Simulation summary

vdW-DF-C09 run on ordered MoS1.5Se0.5 (space group Pm, monoclinic) finished: ΔEf = -1.06 eV per atom
HSE06 run on YSc2InN4 (space group I-4m2, tetragonal) finished: calculated band gap = 1.81 eV
HSE06 run on TiWAl (space group I4mm, tetragonal) (remark: without LO-TO splitting) finished: ω_max(Γ) = 344 cm-1
MACE-MPA-0 (machine-learned potential) run on Sr2Ca2Mg2SbAsP2 (space group Cm) finished: ΔEf = -1.02 eV per atom
RPA@r2SCAN run on RbLiO (space group F-43m, cubic) finished: ΔEf = -1.05 eV per atom
PET-OMAD-S (machine-learned potential) run on CdSnPAs (space group R3m) finished: C44 = 14.54 GPa, isotropic Poisson ratio (VRH) = 0.329, aggregate compressional wave velocity VP = 3.897 km s⁻¹, transverse wave speed cT in a polycrystalline solid = 1.966 km s⁻¹, Debye temperature from elastic constants = 219.6 K
rev-vdW-DF2 run on SnSTe (space group C2/m, monoclinic), biaxially strained by -0.8% in the (100) plane finished: frequency of the lowest Γ-point optical mode (negative values denote imaginary frequencies) = 51.59 cm-1
PBEsol run on Cd4Zn2Se2Te3S (space group P1, triclinic) finished: calculated band gap = 0.68 eV
LDA run on Mg4AuCu (space group I422, tetragonal) finished: cell volume per atom = 17.8 Å3/atom
r2SCAN run on AlBN2 (space group R3m), +1% biaxial strain in the (0001) plane finished: frequency of the lowest Γ-point optical mode (negative values denote imaginary frequencies) = 316.5 cm-1
r2SCAN run on Ga2Al2PSb3 (space group Cm) (remark: without LO-TO splitting) finished: ω_max(Γ) = 359 cm-1
r2SCAN run on D019 WIr3 finished: density of states within about 0.2 eV of the Fermi energy = 0.509 states/eV per atom